When N1 Nb2 S1 (space group P63/mmc, hexagonal) is calculated with PBEsol, the ΔH_f is -1.1 eV atom⁻¹.

When Cu1 Pt1 Sc1 Sn1 (space group F-43m, cubic) is calculated with r2SCAN, the ρ_calc is 10.33 g cm⁻³, the avg. NN distance r_NN is 2.804 angstrom, the lattice constant a is 6.476 angstrom and the average distance from the Sn site to its 8 nearest neighbors is 2.804 angstrom.

When ordered Zr0.5Ti0.5Pt5 (space group C2/m, monoclinic) is calculated with SevenNet-l3i5 (machine-learned potential), the ΔH_f is -0.7 eV atom⁻¹.

When F4 Tl2 Zn1 (space group I4/mmm, tetragonal) is calculated with PBEsol, the frequency of the lowest Γ-point optical mode (negative values denote imaginary frequencies) is 32.95 1/cm.

We ran r2SCAN on Y2TiHf3Ir6 (space group Immm) and found that its ρ_calc is 14.96 g cm⁻³, its avg. NN distance r_NN is 2.759 angstrom, its lattice constant a is 4.467 angstrom, its b is 7.138 angstrom, its c lattice constant is 13.33 angstrom and its average distance from the Ti site to its 8 nearest neighbors is 2.704 angstrom.

We ran PBEsol on C3 Hf3 N2 Ta2 (space group I4/mmm, tetragonal) and found that its ΔH_f is -1.2 eV atom⁻¹.

We ran PET-OMat-S (machine-learned potential) on Lu1 Pt5 (space group P6/mmm, hexagonal) and found that its frequency of the lowest Γ-point optical mode (negative values denote imaginary frequencies) is -33.37 1/cm.

When Co1 Cu1 F6 Rh1 (space group P312, trigonal) (moments aligned ↑↑↓) is calculated with CAM-B3LYP (remark: doubtful: the run may have ended in a false, metastable or unconverged electronic or spin state), the calculated E_g is 4.5 eV.